When cubic gallium carbide (Ga4C) [Pm-3m, No. 221] is calculated with PBEsol+D3(BJ) (remark: without LO-TO splitting), the highest optical phonon frequency at Γ is 460 cm-1.